Calculated properties

| compound | space group | functional | formation energy [eV/atom] |
|---|---|---|---|
| Rh₅SiGe₂ | Pmc2₁ | MACE-MPA-0 (machine-learned potential) | -0.57 |
| Ti₂Nb₂In | C2/m | GGA-PBEsol | -0.07 |
| Zn6Cd2SeTe7 | Pmm2 | GGA-PBEsol | -0.39 |
| ordered Sr₀.₅Ca₀.₅CrO₄ | C2/m | r²SCAN | -2.43 |
| orthorhombic beryllium silicon nitride | Pna2₁ | MACE-MPA-0 (machine-learned potential) | -1.29 |
| Sc₅Ru₄Rh | P4/mmm | r²SCAN | -0.69 |
| NbF₄ (niobium tetrafluoride) | I4/mmm | rVV10 | -3.06 |
| Ca₄SnP | P4/mmm | GGA-PBEsol | -0.77 |